Simulation summary

The point defect F_i in Ti5Si3 (P63/mcm, #193) (most stable site, F next to 6 Ti) was studied in r2SCAN, where its lowest of the three local vibrational mode energies of F (host atoms fixed) equals 29 meV, its F LVM energy (middle of 3 modes, fixed host) equals 30 meV and its highest of the three localised-mode energies of fluorine (frozen host) equals 30 meV. Within r2SCAN, F_i migration in NbB2 (P6/mmm, #191) (at the highest saddle for diffusion within the (001) plane, F next to 2 B) (remark: the real crystal is probably full of vacancies, unlike this ideal one) is found to have a ħω of F (softer of two modes perpendicular to the path, fixed host) of 69 meV and an upper local-mode energy ħω_⊥ of fluorine transverse to the path (frozen host) of 70 meV. F_i migration in VN (P-6m2, #187) (on the way F takes a site of N and pushes that atom out, at the highest saddle for diffusion in three dimensions, F next to 3 V and 2 N, host N displaced off the lattice sites) was studied in r2SCAN, where its ħω of F (softer of two modes perpendicular to the path, fixed host) equals 61 meV and its upper local-mode energy ħω_⊥ of fluorine transverse to the path (frozen host) equals 95 meV.